formula & space group & system & theory & remark & computed E$_{g}$ [eV] \\
\hline
SnPbSi14 & P-42m & on the lattice of SnGeSi14 & HSE06 & - & 0.3 \\
monoclinic Li$_{2}$NbO$_{6}$Ta & C2, monoclinic & -1% uniaxial strain along [010] & PBEsol & - & 3.8 \\
hexagonal HgPbSe$_{2}$ & P$\bar{6}$m2, hexagonal & at 0.5 GPa & PBEsol0 & - & 0.7 \\
YGaAl2N4 & P-42m & +1% uniaxial strain along [001], other dimensions held & HSE06@PBE & - & 3.0 \\
GaAl5N6 & P3m1 & - & r²SCAN & - & 4.2 \\
trigonal CHfN$_{2}$Zr$_{2}$ & P3m1, trigonal & +2.4% uniaxial strain along [0001], other dimensions held & PBEsol & - & 0.0 \\
tetragonal Ge$_{3}$PtSe$_{3}$Te & P4/mmm, tetragonal & -2% uniaxial strain along [110] & PBEsol & - & 0.0 \\
S$_{4}$SnTi & - & atomically thin sheet & BLYP & doubtful: the gap is so narrow that the bands may be crossed or inverted & 0.1 \\